DFT results

At the DFT-r2SCAN level, Ti3MoAs4 (P-3m1) shows a nearest-neighbour bond length d(Ti–As) of 2.58 Å and a nearest-neighbour bond length d(Mo–As) of 2.60 Å.
At the r²SCAN+rVV10 level, CsZr2Cl7 (P21/m, No. 11) shows a nearest-neighbour bond length d(Zr–Cl) of 2.40 Å and a nearest-neighbour bond length d(Cs–Cl) of 3.56 Å.
According to DFT-r2SCAN, LaHf2Pd9 (P4/mmm, No. 123) has a nearest-neighbour bond length d(Hf–Pd) of 2.77 Å, a nearest-neighbour Pd–Pd distance of 2.80 Å and a nearest-neighbour bond length d(La–Pd) of 2.87 Å.
At the DFT-r2SCAN level, Ru6Ga5Ge (Cmmm, No. 65) shows a nearest-neighbour bond length d(Ru–Ga) of 2.57 Å and a nearest-neighbour bond length d(Ru–Ge) of 2.57 Å.
According to r²SCAN+U, Ca4ZnFe3Si8O24 (P2) has a nearest-neighbour bond length d(Si–O) of 1.59 Å, a nearest-neighbour bond length d(Zn–O) of 2.06 Å, a nearest-neighbour bond length d(Fe–O) of 2.09 Å and a nearest-neighbour bond length d(Ca–O) of 2.32 Å.
At the DFT-r2SCAN level, Mg3Hf2TaN6 (C2/m, No. 12) shows a nearest-neighbour bond length d(Ta–N) of 2.14 Å, a nearest-neighbour bond length d(Hf–N) of 2.19 Å and a nearest-neighbour bond length d(Mg–N) of 2.22 Å.
According to DFT-r2SCAN, Sc2Nb3Ge3 (Amm2, No. 38) has a nearest-neighbour bond length d(Nb–Ge) of 2.67 Å, a nearest-neighbour bond length d(Sc–Ge) of 2.67 Å and a nearest-neighbour Nb–Nb distance of 2.71 Å.
At the r²SCAN+U level, InMoF6 (Fm-3m) shows a nearest-neighbour bond length d(Mo–F) of 2.06 Å and a nearest-neighbour bond length d(In–F) of 2.07 Å.
According to r²SCAN+U+rVV10, poitevinite (CuSO4·H2O) has a nearest-neighbour bond length d(H–O) of 0.98 Å, a nearest-neighbour bond length d(S–O) of 1.46 Å and a nearest-neighbour bond length d(Cu–O) of 1.94 Å.
At the DFT-r2SCAN level, CuMnGaS3 (Cm, No. 8) shows a nearest-neighbour bond length d(Ga–S) of 2.24 Å, a nearest-neighbour bond length d(Cu–S) of 2.28 Å and a nearest-neighbour bond length d(Mn–S) of 2.38 Å.
According to r²SCAN+rVV10, SrMg2Bi2 (I4/mmm, No. 139) has a nearest-neighbour bond length d(Mg–Bi) of 2.94 Å and a nearest-neighbour bond length d(Sr–Bi) of 3.70 Å.
According to DFT-r2SCAN, KAu5 (P6/mmm) has a nearest-neighbour Au–Au distance of 2.79 Å and a nearest-neighbour bond length d(K–Au) of 3.31 Å.